Computed values

With r²SCAN+U+rVV10, we obtain for V(AsO4)F [C2/c] a theoretical min. direct gap of 1.43 eV.
Calculations on CoMnO3(OH) [Pm] with r²SCAN+rVV10 yield a maximum local magnetic moment of 2.42 μ_B, a net magnetization of 0.00 T and an energy gain of the FM state over the most stable alternative spin configuration of -34 meV per magnetic atom.
Calculations on Rh2BeSi [Fm-3m] with r²SCAN yield a shear modulus of 121 GPa and a modulus of elasticity in tension of 313 GPa.
Calculations on PdB [P2/m] with r²SCAN yield a D_calc of 8.64 g/cc, a decomposition energy (negative if stable) of 130 meV atom⁻¹, an E_coh of 5.22 eV per atom and a DOS at EF of 0.15 per eV per atom.
Calculations on copper phosphate [P2_1/c] with r²SCAN yield a D_calc of 4.39 g/cc, a decomposition energy (negative if stable) of 42 meV atom⁻¹ and an E_coh of 4.79 eV per atom.
With r²SCAN+rVV10, we obtain for YZn3GaBi4 [P3m1] a net spin moment of 0.00 Bohr magnetons per atom.
Calculations on La3MoO6 [R-3] with r²SCAN+U yield a D_calc of 6.12 g/cc and a decomposition energy (negative if stable) of 45 meV atom⁻¹.
Calculations on K3TiMn2As3S [Cm] with r²SCAN+rVV10 yield a D_calc of 3.16 g/cc, a decomposition energy (negative if stable) of 154 meV atom⁻¹ and an E_coh of 3.47 eV per atom.
With r²SCAN, we obtain for Ti2WPt [Fm-3m] a D_calc of 12.78 g/cc, a decomposition energy (negative if stable) of 54 meV atom⁻¹, an E_coh of 6.31 eV per atom and a DOS at EF of 0.23 per eV per atom.
With r²SCAN, we obtain for Zr2CuSi [P4/mbm] a D_calc of 6.46 g/cc, a decomposition energy (negative if stable) of 75 meV atom⁻¹, an E_coh of 5.57 eV per atom and a DOS at EF of 0.70 per eV per atom.
Calculations on Zn2InAlS5 [P31m] with optB86b-vdW yield a formation energy from the elements of -0.82 eV per atom.
Calculations on YNbF6 [Cmmm] with r²SCAN yield a V/N of 18.6 Å³/atom.
With r²SCAN, we obtain for Pd3S2 [R32] a net spin moment of 0.00 Bohr magnetons per atom.
With r²SCAN+rVV10, we obtain for CoSi2Bi [P-1] a V/N of 18.2 Å³/atom.
Calculations on LiScSi [F-43m] with HSE yield a theoretical bandgap energy of 1.07 eV.
Calculations on Mg5VO6 [R-3m] with HSE yield a theoretical bandgap energy of 3.25 eV.
Calculations on YTaN [R-3m] with r²SCAN yield a net spin moment of 0.00 Bohr magnetons per atom.
With derived from G₀W₀@HSE06, we obtain for B3NO6 [C2] (start: HSE06) a G₀W₀ quasiparticle gap opening relative to HSE06 of 3.73 eV.
With r²SCAN, we obtain for a (001)-oriented As2O3F4 surface [C2/c] an E_surf of 0.14 J/m2.
With r²SCAN, we obtain for K3AgTe2 [Ibam] a V/N of 43.0 Å³/atom.
With r²SCAN, we obtain for CoMn2O5(OH) [Pmn2_1] a shear modulus of 144 GPa and a modulus of elasticity in tension of 352 GPa.
With r²SCAN+rVV10, we obtain for PtHf2S5 [C2/m] a formation energy from the elements of -1.38 eV per atom.
With r²SCAN, we obtain for a (10-11)-oriented TaNb8Ge surface [R-3m] an E_surf of 2.42 J/m2.
With r²SCAN+U+rVV10, we obtain for simple hexagonal tin a D_calc of 7.29 g/cc and a DOS at EF of 0.464 per eV per atom. As measured, Sn (A5, I41/amd) has a density of 7.3 g/cm³ (298 K).